Computed values

At the r2SCAN+rVV10 on r2SCAN geometries level, one additional Ir atom in a low-density amorphous SiO2 network (ground-state site in each structural model, averaged over models) (remark: not checked against measurements; the glass is a bond-switching model) shows a transition level above valence band (+2/+1) of 1.02 eV, a transition level above valence band (+1/0) of 2.03 eV and a transition level above valence band (0/-1) of 4.47 eV. According to RPBE//rev-vdW-DF2, Ni(CH2CHCH2)(ads) → Ni(CH2CHCH)(ads) + H(ads) on Al-terminated Ni2Al3(10-11) has an activation barrier from the adsorbed reactant of 1.17 eV. At the r2SCAN level, an O atom (bonded to 3 In; to 3 In and 1 Ga without the defect; 3.33 Å from the defect) at an O vacancy holding one H (charge -1; as H on metal; the missing O was bonded to 2 In and 1 Ga; nearest metals In at 1.9 Å, In at 2.0 Å, Ga at 2.8 Å, In at 3.4 Å and In at 3.4 Å) in amorphous In-Ga-O with In:Ga = 2:1 (remark: not checked against measurements; a learned potential made the glass; it may ionize in a larger cell; metals trap two of the electrons, and in HSE06 such forms are almost never as stable as charge +1; includes a lasting rearrangement of the glass; without the cell's charged background, about 0.2 eV higher per unit of positive charge; with the core hole its sign may differ) shows an initial-state O 1s binding-energy shift (relative to its element's mean in the defect-free film) of -0.45 eV and an initial-state O 1s binding-energy shift (relative to the same atom without the defect) of -0.95 eV. At the r2SCAN level, HfO2 [Pca2_1] (polar orthorhombic structure, axes b < c < a) shows a Bader charge of O (on the site beside 3 Hf) of -1.33 e, a Bader charge of Hf (on the site beside 7 O) of 2.67 e and a Bader charge of O (on the site beside 4 Hf and 3 O) of -1.34 e. At the r2SCAN on HSE06 geometries level, rhenium replacing gallium in β-Ga2O3 [C2/m] (charge +1, spin 3/2, on the Ga site with 6 O at a mean 2.00 Å, about Cs symmetry, nucleus: O with 2 Ga at 1.86 to 1.98 Å and 1 Re at 2.00 Å, 2.0 Å from the atom with the most spin, mean of 2 alike) (remark: in a test radical the isotropic part was over 25% off the all-electron value) shows an isotropic ¹⁷O hyperfine coupling a of -6.46 MHz and an axial ¹⁷O hyperfine coupling b (A∥ = a + 2b) of -3.25 MHz. According to harmonic transition-state theory on RPBE//rev-vdW-DF2, the reaction SiH3Cl* → SiH3* + Cl* on Si-terminated TaSi2(10-12) precovered with 9.2 Cl per nm² (1.53 nm² cell) (remark: the surface itself rearranges; the layer rearranges into a lower form than its reference; the layer has a lower arrangement that the search missed; the barrier may be too high, as the path starts above the reactants' lowest state; counts from the reactant's rearranged layer; the top may be too high, as its layer is in a higher form than the reactant's; may include a further rebuilding of the surface; the layer is metastable; the reactant is unbound in this method, so this means little) has a log10 of the forward rate constant in s⁻¹ (200 °C) of -32.5, a log10 of the forward rate constant in s⁻¹ (300 °C) of -25.0 and a log10 of the forward rate constant in s⁻¹ (400 °C) of -19.7. At the r2SCAN level, a Ga atom (bonded to 4 O; to 5 O without the defect; 2.55 Å from the defect) at an O vacancy (charge +2; the missing O was bonded to 2 Ga and 1 Zn; nearest metals Zn at 1.7 Å, Ga at 2.2 Å, Ga at 2.6 Å, Ga at 3.1 Å and Zn at 3.1 Å) in amorphous Ga-Zn oxide (Ga:Zn = 2:1) (remark: such values missed their lab check; a learned potential made the glass; includes a lasting rearrangement of the glass) shows a quadrupole coupling C_Q of ⁷¹Ga of 21.6 MHz and a field-gradient asymmetry η of 0.27. At the transition-state theory on rev-vdW-DF2//r2SCAN+rVV10 level, the reaction C3H8(g) → CH(CH3)2* + H* (dissociative adsorption; CH(CH3)2 goes to the Ga atom and H to the N atom) at two bonded surface atoms (bare Ga and bare N) on bare GaN (11-20) surface (periodic cell with a 1.14 nm² cross section) (remark: r2SCAN+rVV10 missed its lab check on barriers; a lower path may exist) shows a log10 of the rate of crossing the barrier in s⁻¹ (from the gas at 1 Torr, per free site, 700 °C) of -4.0, a log10 of the rate of crossing the barrier in s⁻¹ (from the gas at 1 Torr, per free site, 900 °C) of -2.8, a log10 of the rate of crossing the barrier in s⁻¹ (from the gas at 1 Torr, per free site, 1100 °C) of -2.0, a log10 of the rate constant of crossing the barrier in s⁻¹ (from the adsorbed state, 700 °C) of 4.5, a log10 of the rate constant of crossing the barrier in s⁻¹ (from the adsorbed state, 900 °C) of 5.9 and a log10 of the rate constant of crossing the barrier in s⁻¹ (from the adsorbed state, 1100 °C) of 6.9.